First-principles data

Within HISS, C18H4F4N4S4 (P-1) is found to have a calculated E_g of 2.25 eV. Ba1 Ca1 Hf2 O6 (P4/mmm) was studied in evGW0@r2SCAN, where its calculated E_g equals 5.82 eV. C4H12Br6O4Ta2 (P-1) (at 1.5 GPa) was studied in HSE12+SOC, where its calculated E_g equals 3.84 eV. C7H3F2N (P2_1/m) (4 GPa) was studied in GW (G0W0 from PBE), where its calculated E_g equals 5.28 eV. Al2 F3 (C2/m) (keeping the In2F3 lattice) was studied in GW (G0W0 from r2SCAN), where its calculated E_g equals 1.12 eV. Co1 Pd2 Pt1 Si4 (Pm) was studied in DFT (PBEsol), where its calculated E_g equals 0.00 eV. A15 Cr3Pt (Pm-3n) was studied in PBEsol+DMFT, where its calculated E_g equals 0.00 eV. Tl1 Zr5 (P-62m) was studied in DFT (r2SCAN), where its calculated E_g equals 0.00 eV. Within DFT (PBEsol), Co6CdCu2Si3 (Cmmm) is found to have a calculated E_g of 0.00 eV. Ga1 Mg1 O4 Sc1 (R3m) was studied in hybrid DFT (HSE06), where its calculated E_g equals 4.97 eV. Pt5 Sc4 Y1 (P4/mmm) was studied in DFT (PBEsol), where its calculated E_g equals 0.00 eV. C18H12P4 (P-1) (at 2 GPa) was studied in HLE17, where its calculated E_g equals 0.71 eV. Within DFT (r2SCAN), Ir2AgCuAl6 (P3m1) (on the lattice of Ni2AgCuAl6) is found to have a calculated E_g of 0.00 eV. Nb2 Ni1 V1 (Ama2) was studied in HSEsol+SOC, where its calculated E_g equals 0.00 eV. Ag2 Nb1 Ta3 W2 (Pmm2) (12 GPa) was studied in hybrid DFT (HSE06), where its calculated E_g equals 0.00 eV. Co3 Cu5 Ti8 (P4mm) was studied in DFT-LDA, where its calculated E_g equals 0.00 eV. elemental chlorine (P2_1/c) was studied in GW (G0W0 from HSE06), where its calculated E_g equals 5.41 eV. Mo1 Nb1 Se6 W1 (P3m1) was studied in vdW-DF3-opt1, where its calculated E_g equals 0.00 eV. Br1 Hf2 I1 N2 (Pmm2) was studied in B1WC, where its calculated E_g equals 2.75 eV. Within DFT (PBEsol), O6 Rb2 Ru1 Sc1 (Fm-3m) is found to have a calculated E_g of 0.00 eV. Within DFT (PBEsol), NiAs-type niobium(II) sulfide (-0.75% uniaxial deformation along [11-20]) is found to have a calculated E_g of 0.00 eV. Be1 Cu2 Ge1 S4 (C2) was studied in hybrid DFT (HSE06), where its calculated E_g equals 2.43 eV. Al3 Cu1 Ni1 Pd1 Zr3 (P-6) was studied in DFT (PBEsol), where its calculated E_g equals 0.00 eV. C10H6Se2 (P-1) (at 1 GPa) was studied in r2SCAN+D3(BJ), where its calculated E_g equals 2.19 eV.